Relaxed structures from a DFT study of an O vacancy near the interface of amorphous Al2O3 on β-Ga2O3(-201)

They can include metastable forms and reference structures, such as a clean host or a free molecule. Learned potentials proposed many of the starting structures, and made any amorphous part.

A periodic cell (Al48Ga60O161, charge -2), relaxed in r2SCAN:
269
Lattice="10.5862 0 0 0.3246 10.5813 0 0 0 25.3893" pbc="T T T"
Al 0.471 9.907 0.031
Ga 5.976 8.661 0.118
Ga 3.692 6.628 0.231
Ga 9.883 2.223 0.349
Ga 7.832 0.125 0.413
Ga 1.702 4.2 0.476
O 3.397 4.826 0.804
O 5.464 6.919 0.761
O 7.62 9.051 1.009
O 0.985 2.631 1.076
O 6.212 4.001 1.147
O 0.416 5.491 1.052
O 8.402 6.114 1.139
O 4.776 9.939 1.078
O 9.595 0.446 1.161
O 6.664 1.422 1.236
O 3.891 1.888 1.227
O 2.614 7.681 1.259
O 10.502 8.478 1.286
O 1.854 10.409 1.298
O 8.8 3.371 1.363
Ga 6.465 5.864 2.018
Ga 4.354 3.741 2.089
Ga 2.086 1.577 2.234
Ga 1.051 7.173 2.247
Ga 8.699 8.005 2.18
Ga 3.221 9.255 2.165
Ga 5.071 0.774 2.424
Ga 7.278 2.881 2.482
Ga 9.386 4.933 2.473
Ga 10.85 10.095 2.631
O 2.762 3.197 3.137
O 4.947 5.293 3.114
O 7.129 7.343 3.135
O 9.905 6.703 3.241
O 3.322 0.363 3.288
O 5.512 2.506 3.323
O 7.674 4.621 3.343
O 2.087 6.011 3.409
O 4.299 8.166 3.397
O 1.501 8.815 3.396
O 9.264 9.431 3.437
O 0.635 1.058 3.478
O 10.532 3.906 3.544
O 6.469 10.232 3.488
O 8.342 1.743 3.576
Ga 3.797 6.476 3.971
Ga 5.996 8.512 4.023
Ga 1.669 4.343 4.077
Ga 7.801 0.083 4.162
Ga 10.02 2.248 4.16
Ga 9.751 6.882 5.126
Ga 3.192 0.519 5.157
Ga 5.377 2.646 5.193
Ga 7.559 4.768 5.203
Ga 1.381 8.95 5.247
O 4.898 0.951 5.712
O 7.079 3.076 5.744
O 9.269 5.201 5.72
O 0.851 7.272 5.737
O 3.069 9.427 5.749
O 4.218 3.843 5.932
O 1.488 4.486 5.939
O 6.405 5.965 5.936
O 3.664 6.606 5.873
O 8.604 8.059 5.943
O 5.86 8.71 5.903
O 7.687 0.26 5.998
O 2.058 1.717 5.96
O 9.869 2.388 6.001
O 10.79 10.167 5.975
Ga 4.852 5.381 6.944
Ga 4.098 8.35 6.95
Ga 0.503 1.133 6.989
Ga 8.104 2.028 7.018
Ga 2.678 3.252 6.975
Ga 10.289 4.145 6.992
Ga 1.899 6.233 6.964
Ga 7.053 7.488 6.959
Ga 9.234 9.588 6.988
Ga 6.253 10.481 6.979
O 9.317 0.776 8.01
O 6.548 1.441 8.02
O 0.918 2.899 8.001
O 8.734 3.569 8.028
O 3.107 5.019 7.993
O 0.352 5.657 8.022
O 5.282 7.122 7.982
O 2.53 7.776 7.974
O 7.461 9.23 7.996
O 4.717 9.888 7.996
O 1.535 0.07 8.233
O 3.718 2.196 8.22
O 5.888 4.326 8.221
O 8.08 6.43 8.227
O 10.264 8.53 8.235
Ga 3.238 0.507 8.769
Ga 5.403 2.648 8.796
Ga 7.576 4.763 8.812
Ga 9.777 6.85 8.802
Ga 1.382 8.96 8.782
Ga 5.165 7.262 9.843
Ga 9.186 0.923 9.86
Ga 0.779 3.057 9.853
Ga 2.971 5.163 9.855
Ga 7.34 9.374 9.85
O 0.291 1.375 10.438
O 2.476 3.485 10.435
O 9.024 9.826 10.447
O 4.658 5.602 10.463
O 6.849 7.702 10.454
O 5.856 -0.001 10.631
O 3.11 0.653 10.641
O 3.997 8.448 10.632
O 8.03 2.124 10.651
O 5.283 2.788 10.672
O 10.208 4.249 10.653
O 7.461 4.908 10.691
O 1.819 6.348 10.684
O 9.655 7.004 10.68
O 1.243 9.103 10.653
Ga 1.343 0.291 11.632
Ga 6.47 1.543 11.645
Ga 4.629 9.994 11.621
Ga 3.522 2.422 11.668
Ga 8.656 3.669 11.662
Ga 5.689 4.543 11.716
Ga 0.249 5.776 11.689
Ga 7.882 6.644 11.717
Ga 2.448 7.883 11.664
Ga 10.076 8.748 11.671
O 4.723 1.185 12.729
O 1.983 1.813 12.671
O 4.124 3.962 12.699
O 6.32 6.075 12.738
O 8.523 8.185 12.697
O 2.863 9.622 12.679
O 10.701 10.292 12.664
O 6.921 3.316 12.755
O 9.11 5.434 12.793
O 0.67 7.549 12.804
O 7.499 0.478 12.864
O 9.694 2.605 12.865
O 1.279 4.703 12.885
O 5.653 8.933 12.86
O 3.443 6.867 12.978
Ga 9.208 0.916 13.351
Ga 0.813 3.014 13.391
Ga 7.347 9.374 13.391
Ga 2.958 5.163 13.462
Ga 5.149 7.28 13.473
Al 2.769 9.756 14.435
Al 4.653 1.235 14.518
Al 6.873 3.41 14.541
Al 9.125 5.518 14.602
Al 0.543 7.658 14.601
O 6.277 1.792 15.016
O 4.424 10.179 14.957
O 8.529 3.904 15.1
O 10.755 5.997 15.145
O 1.282 0.27 15.16
O 9.072 1.002 15.198
O 0.73 2.94 15.23
O 5.652 4.554 15.232
O 2.14 8.26 15.169
O 7.242 9.515 15.25
O 2.868 5.067 15.281
O 7.994 6.712 15.32
O 5.314 7.393 15.332
O 3.517 2.33 15.372
O 9.966 8.765 15.425
Al 6.417 6.091 15.946
Al 1.848 1.741 16.014
Al 7.292 0.717 16.12
Al 4.059 3.918 16.109
Al 9.634 2.753 16.218
Al 5.524 9.084 16.157
Al 10.492 10.378 16.184
Al 1.352 5.16 16.447
Al 8.379 8.359 16.351
Al 2.317 8.341 16.964
O 5.624 0.153 17.058
O 0.091 1.398 17.137
O 7.969 2.282 17.076
O 10.495 4.175 17.202
O 8.697 10.225 17.234
O 6.727 8.111 17.331
O 3.926 9.073 17.269
O 2.651 4.19 17.446
O 6.933 5.268 17.414
O 1.497 6.798 17.358
O 1.043 9.501 17.449
O 2.595 1.072 17.561
O 5.097 3.52 17.681
Al 4.078 0.165 17.918
Al 6.992 3.445 18.111
Al 1.067 0.456 18.296
Al 8.303 6.01 18.285
Al 3.811 4.11 18.735
Al 7.797 0.544 18.822
Al 0.422 7.342 18.788
Al 10.226 4.101 18.934
O 8.479 4.274 18.996
Al 6.635 8.267 19.108
O 6.638 1.919 19.176
O 0.256 5.679 19.611
O 2.114 7.886 19.642
O 4.371 0.444 19.666
O 4.18 5.553 19.671
O 7.503 6.812 19.691
O 4.926 8.336 19.703
O 7.549 9.633 19.703
O 9.166 0.667 19.874
O 0.475 2.849 19.865
O 10.311 8.551 19.918
O 1.182 0.156 19.958
O 3.491 2.931 20.013
Al 3.629 7.167 20.126
Al 5.225 2.062 20.28
Al 1.946 3.048 20.839
Al 4.429 9.709 20.794
Al 10.537 1.259 20.907
Al 1.241 9.1 20.866
Al 9.06 9.588 20.864
O 5.823 3.707 20.972
Al 5.046 5.286 21.347
Al 0.357 5.774 21.362
Al 8.006 6.482 21.36
O 1.687 4.616 21.721
O 9.252 5.218 21.824
O 4.112 6.853 21.803
O 2.932 9.412 21.765
O 8.658 8.016 21.917
O 10.611 10.216 21.909
O 5.407 1.459 21.97
O 1.583 1.794 21.965
O 0.92 7.303 22.009
O 6.431 6.229 22.054
O 5.575 9.302 22.062
O 9.505 2.189 22.223
O 8.159 10.546 22.294
Al 6.179 0.055 22.74
Al 5.625 3.115 22.772
O 4.317 4.398 22.779
Al 5.507 7.633 22.823
Al 8.9 3.713 22.891
Al 9.268 0.626 23.221
Al 2.678 4.721 23.214
O 7.208 3.683 23.487
Al 3.122 9.393 23.562
Al 1.753 1.69 23.693
Al 1.001 7.348 23.747
Al 8.644 8.252 23.676
O 6.934 7.938 23.981
O 3.077 0.511 24.094
O 2.091 3.366 24.174
O 2.221 6.12 24.206
O 9.884 7.008 24.228
O 4.295 8.159 24.169
O 1.54 8.937 24.249
O 0.247 0.996 24.346
O 5.293 2.392 24.405
O 9.779 4.128 24.378
O 9.428 9.696 24.381
O 6.22 10.477 24.486
O 8.275 1.637 24.649
Al 4.512 0.943 25.154
Al 6.84 2.858 25.162
Al 9.6 5.622 25.291

A periodic cell (Al48Ga60O161, charge -1, net moment 1 μB), relaxed in r2SCAN:
269
Lattice="10.5862 0 0 0.3246 10.5813 0 0 0 25.3893" pbc="T T T"
Al 0.47 9.911 0.032
Ga 5.977 8.661 0.122
Ga 3.689 6.634 0.229
Ga 7.831 0.125 0.415
Ga 9.883 2.229 0.351
Ga 1.699 4.207 0.47
O 3.39 4.833 0.821
O 5.46 6.921 0.776
O 7.614 9.055 1.025
O 0.983 2.642 1.089
O 0.41 5.494 1.066
O 4.774 9.938 1.093
O 9.596 0.448 1.171
O 3.889 1.892 1.236
O 6.21 4.003 1.158
O 8.399 6.116 1.153
O 6.662 1.421 1.253
O 2.615 7.679 1.275
O 10.499 8.477 1.3
O 1.855 10.411 1.308
O 8.807 3.372 1.385
Ga 6.464 5.865 2.024
Ga 4.351 3.743 2.093
Ga 2.085 1.58 2.236
Ga 8.698 8.007 2.184
Ga 3.221 9.258 2.168
Ga 1.049 7.173 2.251
Ga 5.073 0.775 2.425
Ga 7.277 2.882 2.486
Ga 9.387 4.932 2.478
Ga 10.849 10.096 2.632
O 4.947 5.294 3.127
O 7.129 7.344 3.149
O 2.766 3.196 3.154
O 3.322 0.367 3.296
O 5.511 2.509 3.332
O 9.903 6.703 3.252
O 7.673 4.622 3.353
O 2.083 6.014 3.421
O 4.297 8.17 3.409
O 1.498 8.817 3.405
O 9.264 9.431 3.448
O 0.635 1.059 3.487
O 6.466 10.236 3.501
O 8.338 1.746 3.589
O 10.53 3.91 3.559
Ga 3.794 6.479 3.968
Ga 5.995 8.516 4.022
Ga 1.667 4.344 4.078
Ga 7.801 0.085 4.162
Ga 10.019 2.249 4.159
Ga 9.753 6.882 5.131
Ga 3.192 0.519 5.159
Ga 5.377 2.646 5.196
Ga 7.56 4.768 5.207
Ga 1.381 8.952 5.25
O 4.897 0.954 5.716
O 7.078 3.077 5.748
O 9.268 5.203 5.724
O 0.851 7.274 5.741
O 3.069 9.428 5.752
O 4.221 3.842 5.937
O 1.491 4.486 5.94
O 6.407 5.964 5.941
O 3.666 6.605 5.872
O 8.606 8.058 5.947
O 5.862 8.709 5.903
O 7.688 0.259 5.999
O 2.06 1.717 5.964
O 9.871 2.388 6.002
O 10.792 10.167 5.98
Ga 4.853 5.381 6.946
Ga 4.099 8.35 6.947
Ga 0.503 1.134 6.991
Ga 8.106 2.027 7.017
Ga 2.679 3.252 6.978
Ga 10.289 4.144 6.991
Ga 1.9 6.233 6.962
Ga 7.053 7.488 6.961
Ga 9.234 9.588 6.99
Ga 6.255 10.481 6.977
O 9.317 0.777 8.009
O 6.548 1.442 8.014
O 0.918 2.901 8
O 8.733 3.571 8.023
O 3.107 5.022 7.991
O 0.352 5.658 8.016
O 5.28 7.124 7.98
O 2.529 7.777 7.967
O 7.46 9.23 7.994
O 4.717 9.889 7.99
O 1.539 0.067 8.226
O 3.721 2.194 8.215
O 5.891 4.324 8.216
O 8.083 6.427 8.222
O 10.268 8.527 8.228
Ga 3.24 0.507 8.766
Ga 5.404 2.648 8.794
Ga 7.577 4.763 8.809
Ga 9.778 6.85 8.799
Ga 1.383 8.961 8.779
Ga 5.165 7.264 9.843
Ga 9.187 0.923 9.861
Ga 0.781 3.057 9.854
Ga 2.973 5.164 9.857
Ga 7.341 9.375 9.852
O 0.296 1.372 10.423
O 2.481 3.483 10.419
O 4.662 5.6 10.448
O 6.853 7.7 10.438
O 9.028 9.823 10.431
O 5.856 0.002 10.619
O 3.113 0.651 10.632
O 8.03 2.127 10.638
O 10.208 4.251 10.64
O 3.997 8.45 10.621
O 1.246 9.102 10.643
O 5.286 2.786 10.663
O 7.463 4.907 10.681
O 1.819 6.351 10.671
O 9.658 7.003 10.67
Ga 1.344 0.291 11.628
Ga 6.472 1.544 11.644
Ga 4.631 9.995 11.62
Ga 3.524 2.423 11.664
Ga 8.658 3.67 11.659
Ga 5.691 4.543 11.712
Ga 0.251 5.778 11.686
Ga 7.883 6.644 11.712
Ga 2.449 7.884 11.662
Ga 10.077 8.748 11.666
O 10.7 10.295 12.647
O 4.724 1.185 12.719
O 1.981 1.817 12.653
O 6.923 3.316 12.745
O 4.122 3.966 12.683
O 6.318 6.079 12.721
O 8.521 8.188 12.681
O 2.865 9.623 12.67
O 7.506 0.473 12.848
O 9.7 2.6 12.848
O 9.111 5.434 12.781
O 0.672 7.549 12.794
O 5.66 8.929 12.844
O 1.285 4.699 12.868
O 3.448 6.863 12.963
Ga 9.21 0.916 13.352
Ga 0.814 3.015 13.39
Ga 7.349 9.374 13.393
Ga 2.959 5.163 13.461
Ga 5.151 7.281 13.471
Al 2.772 9.755 14.432
Al 4.655 1.233 14.516
Al 6.876 3.408 14.537
Al 9.127 5.518 14.597
Al 0.545 7.658 14.6
O 4.429 10.174 14.944
O 6.281 1.788 15.002
O 1.284 0.273 15.148
O 8.534 3.902 15.084
O 10.759 5.995 15.133
O 9.074 1 15.192
O 0.732 2.941 15.223
O 5.655 4.553 15.221
O 2.143 8.259 15.162
O 7.244 9.515 15.245
O 2.87 5.066 15.274
O 7.994 6.712 15.308
O 5.317 7.393 15.323
O 3.518 2.33 15.363
O 9.967 8.766 15.417
Al 6.42 6.089 15.941
Al 1.849 1.74 16.011
Al 7.291 0.721 16.121
Al 4.061 3.917 16.107
Al 9.635 2.756 16.216
Al 5.524 9.084 16.156
Al 10.491 10.378 16.183
Al 1.353 5.161 16.447
Al 8.38 8.359 16.352
O 5.622 0.156 17.05
Al 2.318 8.341 16.961
O 0.093 1.399 17.131
O 7.966 2.288 17.063
O 10.495 4.175 17.197
O 8.696 10.227 17.233
O 6.726 8.112 17.328
O 3.928 9.075 17.264
O 2.653 4.191 17.44
O 6.937 5.267 17.407
O 1.495 6.799 17.353
O 1.045 9.504 17.443
O 2.597 1.073 17.557
O 5.098 3.521 17.675
Al 4.08 0.167 17.918
Al 6.993 3.444 18.107
Al 1.069 0.459 18.294
Al 8.303 6.007 18.285
Al 3.812 4.109 18.733
Al 7.793 0.537 18.828
Al 0.423 7.34 18.789
Al 10.226 4.097 18.932
O 8.479 4.271 18.993
Al 6.633 8.261 19.108
O 6.637 1.917 19.172
O 0.252 5.677 19.61
O 2.112 7.883 19.643
O 4.373 0.441 19.668
O 4.18 5.55 19.675
O 7.503 6.808 19.691
O 4.925 8.334 19.708
O 7.545 9.627 19.707
O 9.159 0.664 19.883
O 0.474 2.846 19.865
O 10.31 8.549 19.92
O 1.178 0.156 19.957
O 3.493 2.929 20.011
Al 3.627 7.164 20.129
Al 5.226 2.06 20.282
Al 1.947 3.045 20.836
Al 4.427 9.707 20.796
Al 10.535 1.258 20.907
Al 1.24 9.101 20.863
Al 9.059 9.583 20.865
O 5.823 3.704 20.978
Al 5.045 5.284 21.349
Al 0.356 5.771 21.361
Al 8.005 6.478 21.36
O 1.686 4.612 21.722
O 9.253 5.216 21.832
O 4.108 6.85 21.809
O 2.928 9.411 21.768
O 8.656 8.012 21.92
O 10.61 10.215 21.915
O 5.408 1.458 21.976
O 1.582 1.794 21.966
O 0.92 7.296 22.015
O 6.43 6.228 22.058
O 5.564 9.302 22.076
O 9.504 2.188 22.233
O 8.156 10.537 22.307
Al 6.175 0.053 22.747
Al 5.624 3.116 22.774
O 4.318 4.399 22.786
Al 5.505 7.628 22.826
Al 8.9 3.714 22.897
Al 9.269 0.624 23.221
Al 2.677 4.721 23.211
O 7.207 3.684 23.497
Al 3.119 9.389 23.563
Al 1.751 1.691 23.692
Al 0.997 7.347 23.749
Al 8.641 8.256 23.674
O 6.932 7.938 23.989
O 3.073 0.508 24.102
O 2.089 3.368 24.179
O 2.215 6.113 24.221
O 9.881 7.011 24.238
O 4.289 8.149 24.183
O 1.539 8.934 24.259
O 0.247 0.999 24.356
O 5.289 2.393 24.412
O 9.775 4.125 24.395
O 9.425 9.698 24.393
O 6.218 10.477 24.498
O 8.271 1.642 24.665
Al 4.506 0.946 25.155
Al 6.836 2.86 25.162
Al 9.595 5.627 25.298

A periodic cell (Al48Ga60O161, charge +1, net moment 1 μB), relaxed in r2SCAN:
269
Lattice="10.5862 0 0 0.3246 10.5813 0 0 0 25.3893" pbc="T T T"
Al 0.48 9.906 0.037
Ga 5.99 8.651 0.127
Ga 3.7 6.628 0.242
Ga 7.837 0.119 0.426
Ga 9.89 2.224 0.361
Ga 1.705 4.204 0.472
O 3.394 4.829 0.837
O 5.469 6.915 0.791
O 7.623 9.048 1.035
O 0.991 2.641 1.098
O 0.417 5.49 1.078
O 4.783 9.935 1.105
O 9.602 0.442 1.179
O 3.896 1.89 1.249
O 6.213 4 1.172
O 8.406 6.112 1.165
O 6.668 1.415 1.266
O 2.624 7.675 1.286
O 10.505 8.47 1.309
O 1.863 10.408 1.318
O 8.811 3.368 1.396
Ga 6.47 5.86 2.036
Ga 4.356 3.739 2.103
Ga 2.091 1.578 2.242
Ga 8.705 8.001 2.191
Ga 3.227 9.257 2.172
Ga 1.054 7.17 2.255
Ga 5.078 0.774 2.433
Ga 7.281 2.879 2.494
Ga 9.391 4.929 2.484
Ga 10.854 10.093 2.635
O 4.95 5.291 3.143
O 2.771 3.191 3.172
O 7.134 7.341 3.164
O 3.326 0.365 3.305
O 5.515 2.508 3.342
O 9.905 6.7 3.262
O 7.676 4.622 3.361
O 2.084 6.013 3.432
O 4.3 8.17 3.419
O 1.5 8.814 3.412
O 0.64 1.056 3.497
O 9.271 9.428 3.459
O 6.469 10.236 3.512
O 8.341 1.747 3.6
O 10.53 3.91 3.569
Ga 3.793 6.481 3.966
Ga 5.998 8.517 4.02
Ga 1.667 4.343 4.077
Ga 7.806 0.084 4.16
Ga 10.022 2.247 4.157
Ga 9.751 6.885 5.133
Ga 3.187 0.523 5.16
Ga 5.374 2.65 5.199
Ga 7.557 4.771 5.21
Ga 1.378 8.955 5.252
O 4.889 0.961 5.72
O 9.262 5.21 5.729
O 0.844 7.28 5.747
O 7.072 3.084 5.753
O 3.062 9.435 5.758
O 4.218 3.846 5.942
O 1.489 4.49 5.94
O 6.404 5.966 5.944
O 3.663 6.607 5.871
O 8.603 8.059 5.948
O 5.859 8.71 5.901
O 7.683 0.261 5.998
O 2.057 1.72 5.968
O 9.868 2.393 6.002
O 10.788 10.17 5.983
Ga 4.848 5.387 6.944
Ga 4.095 8.354 6.941
Ga 0.497 1.14 6.988
Ga 8.101 2.032 7.012
Ga 2.673 3.259 6.977
Ga 10.284 4.148 6.987
Ga 1.895 6.237 6.958
Ga 7.048 7.492 6.957
Ga 9.228 9.593 6.986
Ga 6.25 10.486 6.969
O 9.308 0.784 8.005
O 6.541 1.448 8.011
O 0.911 2.909 7.998
O 8.727 3.577 8.02
O 3.101 5.03 7.99
O 0.345 5.663 8.014
O 5.273 7.13 7.976
O 2.522 7.783 7.963
O 7.452 9.236 7.987
O 4.713 9.895 7.985
O 1.53 0.074 8.223
O 3.714 2.202 8.211
O 5.885 4.332 8.216
O 8.075 6.434 8.221
O 10.258 8.533 8.226
Ga 3.231 0.514 8.751
Ga 5.397 2.655 8.783
Ga 7.571 4.769 8.803
Ga 9.771 6.855 8.79
Ga 1.374 8.967 8.767
Ga 0.768 3.068 9.85
Ga 5.154 7.275 9.835
Ga 7.327 9.385 9.838
Ga 9.171 0.935 9.853
Ga 2.963 5.173 9.852
O 0.278 1.386 10.416
O 2.465 3.496 10.414
O 4.65 5.615 10.445
O 6.838 7.715 10.434
O 9.01 9.837 10.425
O 5.845 0.011 10.611
O 3.096 0.664 10.615
O 8.017 2.145 10.622
O 5.272 2.801 10.65
O 10.195 4.263 10.635
O 3.978 8.461 10.599
O 1.229 9.109 10.629
O 7.454 4.922 10.674
O 1.807 6.359 10.662
O 9.644 7.012 10.661
Ga 1.326 0.303 11.611
Ga 6.455 1.566 11.624
Ga 2.437 7.893 11.646
Ga 10.064 8.758 11.649
Ga 4.606 10.01 11.596
Ga 3.508 2.437 11.654
Ga 8.645 3.682 11.652
Ga 5.678 4.559 11.704
Ga 0.239 5.787 11.68
Ga 7.873 6.654 11.7
O 1.965 1.826 12.644
O 2.842 9.634 12.647
O 10.684 10.303 12.636
O 4.707 1.198 12.701
O 6.908 3.335 12.732
O 4.11 3.979 12.676
O 6.312 6.093 12.719
O 8.503 8.204 12.675
O 7.492 0.507 12.828
O 9.686 2.618 12.847
O 9.098 5.453 12.783
O 0.653 7.557 12.78
O 5.622 8.94 12.823
O 1.269 4.713 12.87
O 3.432 6.876 12.958
Ga 9.2 0.931 13.337
Ga 7.311 9.408 13.316
Ga 0.803 3.026 13.387
Ga 2.945 5.175 13.457
Ga 5.135 7.289 13.46
Al 2.742 9.776 14.403
Al 4.629 1.252 14.496
Al 6.853 3.432 14.524
Al 9.123 5.526 14.596
Al 0.527 7.666 14.578
O 4.396 10.192 14.927
O 6.254 1.812 14.991
O 1.256 0.285 15.138
O 8.512 3.921 15.089
O 10.75 6.012 15.146
O 2.12 8.274 15.14
O 9.061 1.009 15.179
O 0.716 2.959 15.226
O 5.642 4.581 15.224
O 7.196 9.552 15.18
O 2.854 5.081 15.274
O 5.321 7.412 15.316
O 3.494 2.346 15.35
O 8.015 6.729 15.365
O 9.946 8.767 15.419
Al 1.834 1.748 16.007
Al 6.412 6.109 15.959
Al 7.265 0.748 16.102
Al 4.045 3.925 16.1
Al 5.479 9.109 16.126
Al 9.619 2.762 16.202
Al 8.296 8.464 16.204
Al 10.49 10.394 16.174
Al 1.345 5.169 16.444
Al 2.304 8.37 16.924
O 5.606 0.146 17.031
O 7.949 2.273 17.047
O 0.076 1.413 17.132
O 10.469 4.203 17.203
O 8.671 10.211 17.193
O 6.787 8.097 17.304
O 3.921 9.072 17.255
O 6.881 5.228 17.422
O 1.477 6.828 17.376
O 1.045 9.525 17.435
O 2.649 4.22 17.451
O 2.586 1.08 17.552
O 5.078 3.471 17.663
Al 4.069 0.172 17.919
Al 6.941 3.36 18.098
Al 1.056 0.474 18.302
Al 8.202 5.835 18.366
Al 3.817 4.09 18.737
Al 7.817 0.514 18.821
Al 10.233 4.065 18.937
Al 0.648 7.324 18.925
O 8.465 4.181 19.011
Al 6.673 8.26 19.089
O 6.632 1.868 19.168
O 0.217 5.683 19.612
O 4.377 0.421 19.666
O 4.23 5.525 19.675
O 7.576 6.813 19.687
O 2.199 7.872 19.7
O 4.98 8.32 19.703
O 7.594 9.605 19.698
O 9.197 0.647 19.86
O 0.497 2.836 19.866
O 10.365 8.524 19.9
O 1.207 0.15 19.962
O 3.506 2.911 20.014
Al 3.713 7.139 20.146
Al 5.231 2.03 20.296
Al 1.968 3.026 20.849
Al 4.457 9.694 20.807
Al 10.551 1.252 20.919
Al 1.28 9.125 20.904
Al 9.092 9.57 20.87
O 5.848 3.669 20.981
Al 5.078 5.248 21.363
Al 0.361 5.744 21.386
Al 8.041 6.476 21.384
O 1.705 4.602 21.717
O 9.264 5.193 21.838
O 4.145 6.824 21.824
O 2.959 9.407 21.787
O 8.694 8.009 21.923
O 10.628 10.199 21.912
O 5.412 1.427 21.985
O 1.588 1.781 21.977
O 6.461 6.214 22.043
O 0.933 7.276 22.019
O 5.597 9.276 22.077
O 9.513 2.174 22.233
O 8.177 10.53 22.302
Al 6.196 0.032 22.758
Al 5.637 3.084 22.785
O 4.334 4.371 22.785
Al 5.532 7.609 22.837
Al 8.905 3.693 22.913
Al 9.277 0.619 23.234
Al 2.697 4.712 23.215
O 7.213 3.672 23.506
Al 3.14 9.382 23.585
Al 1.763 1.683 23.706
Al 8.663 8.247 23.686
Al 1.016 7.335 23.757
O 6.956 7.916 23.996
O 3.085 0.501 24.119
O 2.096 3.365 24.184
O 2.238 6.105 24.227
O 9.898 6.998 24.243
O 4.312 8.138 24.195
O 1.553 8.925 24.265
O 0.255 0.992 24.363
O 5.301 2.376 24.423
O 9.783 4.115 24.407
O 9.437 9.692 24.398
O 6.234 10.459 24.51
O 8.28 1.635 24.674
Al 4.518 0.934 25.169
Al 6.842 2.855 25.174
Al 9.602 5.62 25.307
